Calculated properties

According to HSE06 hybrid DFT, Re on Ga's site in wurtzite GaN in P63mc (charge +2, spin 1, about C3v symmetry, nucleus: Re with 4 N at 1.91 to 1.94 Å, part of the defect and with the most spin) (remark: transition-metal guests' couplings missed their lab check; the orbital term is left out, and may be large) has an anisotropic ¹⁸⁷Re hyperfine constant b (A∥ = a + 2b) of 23.6 MHz.

According to optB86b-vdW on r2SCAN geometries, Sn impurity in HfC (hafnium monocarbide) in No. 225 (chemical potentials bounded by the elemental phases or spontaneous vacancy formation, competing compounds not considered) (remark: not checked against measurements) has a Q_int (equilibrium, Hf-rich, from the most stable site) of 8.31 eV and a Q_int (equilibrium, C-rich, from the most stable site) of 9.55 eV.

According to harmonic transition-state theory on rev-vdW-DF2, the reaction Ru(tmm)(CO)3* → Ru(CO)3* + tmm* on Al-terminated RuAl(100) precovered with 16.1 H per nm² (1.61 nm² cell, tmm: trimethylenemethane) (remark: this method missed its lab check on clean surfaces' barriers; DFT didn't follow the whole path; may be too fast, as any rise to the separated fragments isn't counted) has a decadic logarithm of the forward rate coefficient in s⁻¹ at 200 °C of 13.0, a decadic logarithm of the forward rate coefficient in s⁻¹ at 300 °C of 13.0, a decadic logarithm of the forward rate coefficient in s⁻¹ at 400 °C of 13.0 and a log10 of the probability of reaction per impinging gas molecule at 300 °C, provided the layer does not block it of 0.0.

At the r2SCAN meta-GGA level, Re interstitial in a-W₆₄B₂₀N₁₆ (optimized from starting points in the largest free-volume pockets, avg. over sites) (remark: a learned potential made the glass) shows an electrons lost by Re at the lowest-barrier hop's transition state (Bader analysis) of 0.01 e, a Bader volume of Re at the saddle point of the lowest-barrier hop of 16.3 Å^3, a magnetic moment of Re at the easiest hop's saddle of 0 Bohr magnetons and a nearest-neighbor distance of Re at the saddle point of the lowest-barrier hop of 2.09 Å.